Calculated properties

- V5Mn4Pd (P4/mmm): r2SCAN + SOC orbital moments (spins along c, Pd) -0.001 μB, orbital moments (spins along a, Pd) -0.010 μB
- YW2Fe10 (Immm): r2SCAN + SOC orbital moments (spins along c, Y) -0.016 μB, orbital moments (spins along c, W) 0.040 μB, orbital moments (spins along a, Y) -0.016 μB, orbital moments (spins along a, W) 0.048 μB
- wolframite-type iron vanadate (P2/c): r2SCAN + SOC orbital moments (spins along [104], Fe) 0.016 μB, orbital moments (spins along b, Fe) 0.016 μB
- HfMn4P2 (P42/mnm): r2SCAN + SOC orbital moments (spins along c, Mn) 0.031 μB, orbital moments (spins along a, Mn) 0.022 μB
- Ba3MnS5 (I4/mcm): r2SCAN + SOC orbital moments (spins along c, Mn) 0.009 μB, orbital moments (spins along a, Mn) -0.002 μB
- FeCoPt3 (P2_1/m): r2SCAN + SOC orbital moments (spins along b, Fe) 0.087 μB, orbital moments (spins along [1 0 0.61], Fe) 0.071 μB, orbital moments (spins along [1 0 0.61], Co) 0.051 μB
- SrCr2F6 (C2/m): r2SCAN + SOC orbital moments (spins along [1 0 −0.80], Cr) -0.033 μB, orbital moments (spins along [0.63 0 1], Cr) -0.010 μB
- Sr2Pb2CuFeO6 (Pmc21): r2SCAN + SOC orbital moments (spins along a, Fe) 0.018 μB